Computed values

[r²SCAN+rVV10] BaBr2(101)/Si(110) interface, lattice match 2: work of separation = 0.535 J/m², shortest distance across = 2.39 Å, interface dipole = -0.484 eV
[r²SCAN+rVV10] Cs2PbCl6(100)/WO3(001) interface: work of separation = 0.136 J/m², shortest distance across = 3.07 Å, interface dipole = -0.499 eV
[r²SCAN+rVV10] MgAl2O4(110)/Bi2S3(100) interface: work of separation = 0.625 J/m², shortest distance across = 2.41 Å, interface dipole = 0.515 eV
[r²SCAN+rVV10] Pt(111)/BaSiO3(001) interface, lattice match 2 (remark: this method failed a lab check: work of separation): work of separation = 0.882 J/m²
[r²SCAN+rVV10] SmSF(001)/InN(10-10) interface: work of separation = 0.940 J/m², shortest distance across = 2.45 Å, interface dipole = 1.64 eV
[r²SCAN+rVV10] BeO(0001)A/NaRhO2(0001) interface: work of separation = 1.23 J/m², shortest distance across = 1.86 Å, interface dipole = 0.768 eV
[r²SCAN+rVV10] BaO(100)/NaMgAs(101) interface, lattice match 2: work of separation = 0.871 J/m², shortest distance across = 1.98 Å, interface dipole = -1.57 eV
[r²SCAN+rVV10] LaBi(100)/ZnGeP2(100) interface (remark: this method failed a lab check: work of separation): work of separation = 0.782 J/m²
[r²SCAN+rVV10] Cu(111)/RuSi(110) interface (remark: this method failed a lab check: work of separation): work of separation = 3.48 J/m²
[r²SCAN+rVV10] Sn(100)/HfSe3(101) interface, lattice match 3 (remark: this method failed a lab check: work of separation): work of separation = 0.570 J/m²
[r²SCAN+rVV10] cubic ZrO2(111)/PbS(100) interface: work of separation = 0.515 J/m², shortest distance across = 2.61 Å, interface dipole = 0.708 eV
[r²SCAN+rVV10] Ag(111)/TaNi2(110) interface: work of separation = 2.88 J/m², shortest distance across = 2.56 Å, contact potential = -0.455 eV
[r²SCAN+rVV10] NiSi(111)/In(101) interface: work of separation = 2.27 J/m², shortest distance across = 2.51 Å, contact potential = 0.536 eV
[r²SCAN+rVV10] MgSb2O6(001)/SnSe2(0001) interface: work of separation = 0.391 J/m², shortest distance across = 3.08 Å, interface dipole = 0.739 eV
[r²SCAN+rVV10] Pd7Se4(100)/ZrW2(100) interface: work of separation = 4.67 J/m², shortest distance across = 2.56 Å, contact potential = 1.45 eV
[r²SCAN+rVV10] PtSn2(111)/Ti3Al(0001) interface: work of separation = 2.52 J/m², shortest distance across = 2.59 Å, contact potential = -0.0718 eV
[r²SCAN+rVV10] P6/mmm YB2(11-20) on P-3m1 Co2AlSi2(01-11): work of separation = 3.35 J/m², shortest distance across = 2.03 Å, contact potential = -1.63 eV
[r²SCAN+rVV10] SrZnF4(001)/Ca2ZnN2(001) interface: work of separation = 1.02 J/m², shortest distance across = 1.93 Å, interface dipole = 0.825 eV
[r²SCAN+rVV10] Fm-3m MnO(100) on F-43m CuI(100): work of separation = 0.586 J/m², shortest distance across = 1.98 Å, interface dipole = -1.29 eV
[r²SCAN+rVV10] Cs2HgO2(001)/SnO2(100) interface: work of separation = 0.389 J/m², shortest distance across = 3.18 Å, interface dipole = -2.97 eV
[r²SCAN+rVV10] VRh3(110)/tetragonal YSi2(001) interface, lattice match 2: work of separation = 5.15 J/m², shortest distance across = 2.26 Å, contact potential = -0.238 eV
[r²SCAN+rVV10] WN(0001)/Ni2Si(001) interface: work of separation = 5.56 J/m², shortest distance across = 2.43 Å, contact potential = 0.752 eV
[r²SCAN+rVV10] hexagonal La(0001)/Pa(110) interface: work of separation = 2.15 J/m², shortest distance across = 3.11 Å, contact potential = -0.219 eV
[r²SCAN+rVV10] ScAs(100)/CaCO3(10-14) interface (remark: this method failed a lab check: work of separation): work of separation = 1.00 J/m²
[r²SCAN+rVV10] Li(110)/NiGe(001) interface, lattice match 3: work of separation = 2.37 J/m², shortest distance across = 2.46 Å, contact potential = -1.27 eV
[r²SCAN+rVV10] YPtSb(110)/CuInS2(110) interface: work of separation = 1.24 J/m², shortest distance across = 2.56 Å, interface dipole = -1.04 eV
[r²SCAN+rVV10] Ta6S(100)/Cu(110) interface, lattice match 4: work of separation = 3.42 J/m², shortest distance across = 2.33 Å, contact potential = -0.677 eV
[r²SCAN+rVV10] Pnma CaTiO3(010) on I41/amd TiO2(112): work of separation = 1.65 J/m², shortest distance across = 1.86 Å, interface dipole = -0.997 eV
[r²SCAN+rVV10] Pnma BaI2(001) on Pnma MgB4(001): work of separation = 0.564 J/m², shortest distance across = 2.76 Å
[r²SCAN+rVV10] GaAs(110)/InN(11-20) interface: work of separation = 1.12 J/m², shortest distance across = 1.90 Å, interface dipole = -0.0202 eV
[r²SCAN+rVV10] Mg(10-10)/GeAsSe(001) interface (remark: this method failed a lab check: work of separation): work of separation = 0.786 J/m²
[r²SCAN+rVV10] LaSF(101)/Li3TaO4(010) interface, lattice match 4: work of separation = 0.663 J/m², shortest distance across = 1.92 Å, interface dipole = 0.866 eV